Task: estimate the MACE-MPA-0 (machine-learned potential) result for calcio-olivine (Ca2O4Si).
Answer: ΔE_f -3.23 eV/atom
Experimentally, it has a formation enthalpy of -2253 kJ/mol, or -3.336 eV/atom (γ, 298 K).

Q: What does r²SCAN give for AsBi2In5P2 [R3m, no. 160] (remark: without LO-TO splitting)?
A: The highest Γ-point phonon frequency is 311 cm-1.

Q: What does HSE06 give for InAl2PAs2 [P3m1] (-1% uniaxial strain along [0001])?
A: The calculated band gap is 1.65 eV.

Task: estimate the HSE06 result for Nb6PtV [Pm-3, no. 200].
Answer: calculated band gap 0.00 eV

Q: What does revPBE0 give for As4BeGe2Zn [I-4, no. 82]?
A: The calculated band gap is 2.00 eV.

Q: What does r2SCAN-L give for GaAlP2 [C2/m] (at 0.5 GPa)?
A: The atomic volume is 20.5 Å³/atom.

Q: What does HSE06 give for Al2As2GaP [P3m1, no. 156] (under 1 GPa pressure)?
A: The calculated band gap is 1.93 eV.

Task: estimate the GGA-PBEsol result for wolframite-type InO4V (+1.5% biaxial strain parallel to (100), zero out-of-plane strain).
Answer: ε(0) 34.0